single Ti adatom on a free-standing pristine GaS monolayer | RPBE on r²SCAN+rVV10 geometries (remark: the same calculation in r2SCAN+rVV10 missed its lab check; the highest hop lies on one face, not in the crossing) | E<sub>TS</sub> − E<sub>free</sub> atom for penetration through the sheet: -0.95 eV
one cesium atom on an unsupported 1H-phase NbS<sub>2</sub> monolayer with one sulfur vacancy on the upper side | RPBE on rev-vdW-DF2 geometries (remark: the same calculation in r2SCAN+rVV10 missed its lab check) | E<sub>TS</sub> − E<sub>free</sub> atom for penetration through the sheet: 4.87 eV | transition-state energy of through-layer migration, adatom on the pristine layer as reference: 8.17 eV